First-principles data

crystal	symmetry	theory	result
Mg4ZnSn	No. 166	DFT (r2SCAN)	electric field gradient V_zz at Zn -2.33 ×10²¹ V/m²; EFG asymmetry parameter η at the Zn site 0.00; unsigned quadrupole coupling constant (QCC) of Zn 6.88 MHz; highest ν_NQR(Zn) 2.06 MHz; electric field gradient V_zz at Sn 9.97 ×10²¹ V/m²; EFG asymmetry parameter η at the Sn site 0.00
MnCu2Au6	No. 12	DFT (r2SCAN)	electric field gradient V_zz at Mn -1.97 ×10²¹ V/m²; EFG asymmetry parameter η at the Mn site 0.80; unsigned quadrupole coupling constant (QCC) of Mn 15.7 MHz; highest ν_NQR(Mn) 4.29 MHz; electric field gradient V_zz at Cu -0.80 ×10²¹ V/m²; EFG asymmetry parameter η at the Cu site 0.58
Fe3Cr2P6TeO24	No. 146	r2SCAN+U	electric field gradient V_zz at Te -12.8 ×10²¹ V/m²; EFG asymmetry parameter η at the Te site 0.00
CaYIn	P63/mmc	DFT (r2SCAN)	electric field gradient V_zz at In 3.24 ×10²¹ V/m²; EFG asymmetry parameter η at the In site 0.00; unsigned quadrupole coupling constant (QCC) of In 60.5 MHz; highest ν_NQR(In) 10.1 MHz
Sr2Al2Si	No. 12	DFT (r2SCAN)	electric field gradient V_zz at Si 0.76 ×10²¹ V/m²; EFG asymmetry parameter η at the Si site 0.52
Sc4RhCu2Zn	R-3m	DFT (r2SCAN)	electric field gradient V_zz at Zn -1.02 ×10²¹ V/m²; EFG asymmetry parameter η at the Zn site 0.00; unsigned quadrupole coupling constant (QCC) of Zn 3.01 MHz; highest ν_NQR(Zn) 0.903 MHz
Ni3Cu	R-3m	DFT (r2SCAN)	electric field gradient V_zz at Cu -0.33 ×10²¹ V/m²; EFG asymmetry parameter η at the Cu site 0.00; unsigned quadrupole coupling constant (QCC) of Cu 1.77 MHz; highest ν_NQR(Cu) 0.883 MHz
C9H9BrO3	P21	r2SCAN+rVV10	electric field gradient V_zz at Br 73.4 ×10²¹ V/m²; EFG asymmetry parameter η at the Br site 0.05; unsigned quadrupole coupling constant (QCC) of Br 548 MHz; highest ν_NQR(Br) 274 MHz
Sc4Pt2AgAu	No. 166	DFT (r2SCAN)	electric field gradient V_zz at Ag -1.03 ×10²¹ V/m²; EFG asymmetry parameter η at the Ag site 0.00
CsKMg2P2	P4mm	r2SCAN+rVV10	electric field gradient V_zz at Cs -3.29 ×10²¹ V/m²; EFG asymmetry parameter η at the Cs site 0.00; unsigned quadrupole coupling constant (QCC) of Cs 0.273 MHz; highest ν_NQR(Cs) 0.058 MHz; electric field gradient V_zz at K 1.76 ×10²¹ V/m²; EFG asymmetry parameter η at the K site 0.00
Sr2Ru3O8	No. 12	DFT (r2SCAN)	electric field gradient V_zz at Sr -5.44 ×10²¹ V/m²; EFG asymmetry parameter η at the Sr site 0.50; unsigned quadrupole coupling constant (QCC) of Sr 40.1 MHz; highest ν_NQR(Sr) 6.55 MHz
ordered CeW0.5Mo0.5N3	No. 14	DFT (r2SCAN)	electric field gradient V_zz at W -6.87 ×10²¹ V/m²; EFG asymmetry parameter η at the W site 0.34; electric field gradient V_zz at Mo -3.60 ×10²¹ V/m²; EFG asymmetry parameter η at the Mo site 0.29; unsigned quadrupole coupling constant (QCC) of Mo 1.92 MHz; highest ν_NQR(Mo) 0.566 MHz